(011)-oriented MgNbO3 surface [P-1] by DFT (r2SCAN) => ionization potential (IP) 3.77 eV
Ca5YWO7F5 [P1] by r2SCAN+rVV10 => net magnetization 0.00 μB/atom
NbW2S5Cl [R3m] by an optimally tuned hybrid with spin-orbit coupling => calculated VBM–CBM gap 0.80 eV
GaSiAsSe [P-6m2] by the study of doping limits (r2SCAN+rVV10, against HSE06's band edges) => p-type doping limit above the VBM -0.23 eV, E_C − E_F at the n-type doping limit 0.20 eV
Ti16N17 [P-1] by r2SCAN+rVV10 => K_0 288 GPa
Mg17V6O32 [R-3m] by hybrid DFT (HSE06) => cell volume per atom 10.7 Å^3/atom
(110)-oriented Li2BeSiC2 surface [I-42d] by DFT (r2SCAN) => surface energy per unit area 1.40 J/m²
Ba2Sc2GeO3 [P4/nmm] by DFT (r2SCAN) => ρ_calc 5.03 g/cm^3, atomisation energy per atom 5.57 eV atom⁻¹, density of states at the Fermi level 0.151 per eV per atom
Zn23Be2S24 [Cm] by DD-r2SCANH with spin-orbit coupling => calculated VBM–CBM gap 3.52 eV
Ga2SbP [I-42d] by r2SCAN+rVV10 => net magnetization 0.00 μB/atom
2H-NbSe2 [P63/mmc], scheme: MBD-FI, parts: layers by HSE06 without dispersion (on r2SCAN+rVV10's structures) => exfoliation energy per unit area from dispersion-uncorrected HSE06 -2.4 meV Å⁻²
(10-13)-oriented Ta4SiC3 surface [P63/mmc] by DFT (r2SCAN) => surface energy per unit area 2.35 J/m²